Computed values

* vacuum-separated ZrO2 (111) slab containing 6 cation planes and constructed from the non-centrosymmetric orthorhombic structure (space group Pca2_1), polar axis along c, 1×2 supercell (92 Å²) with 2 OH⁻ adsorbed on the positive surface and 2 H⁺ on the negative surface, 2 La substituting for Zr and 1 oxygen vacancy, dopants in the outermost cation layer of the positive polar surface: one-shot HSE06 on r2SCAN+rVV10 orbitals and geometries (remark: not checked against measurements) dopant solution energy (source: hexagonal La2O3, sink: monoclinic ZrO2) -1.620 eV per La
* freestanding (01-12)-oriented α-Al2O3 (corundum structure, R-3c) film 8 cation layers thick, 4.8 × 4.8 × 13.0 Å indexing cell, p(2×2), bare, 1 La_Al per 97 Å² cell, dopants away from both surfaces in the middle layers: r2SCAN on r2SCAN+rVV10 geometries (remark: not checked against measurements) solution energy (taking up hexagonal La2O3 and giving off corundum) 4.353 eV per La, size of the change in the vacuum-level discontinuity caused by doping 0.30 eV
* free-standing (-111) slab of monoclinic (P21/c) Hf0.5Zr0.5O2 with 6 cation layers, Hf and Zr alternating by plane, 2×1 in-plane cell, bare surfaces, substitutional La on Hf (2) and O vacancies (1) per 88 Å² cell, dopants in the middle of the film: one-shot HSE06 on r2SCAN+rVV10 orbitals and geometries (remark: not checked against measurements) dopant solution energy (source: hexagonal La2O3, sink: monoclinic HfO2) 1.060 eV per La
* free-standing (-111) slab of monoclinic (P21/c) HfO2 with 6 cation layers, 2 H2O adsorbed per face, 2 La for Hf and 1 O vacancy per 44 Å² cell, dopants in the outermost cation layer: r2SCAN+rVV10 (remark: not checked against measurements; includes a lasting rearrangement of the host) dopant solution energy (source: hexagonal La2O3, sink: monoclinic HfO2) -0.148 eV per La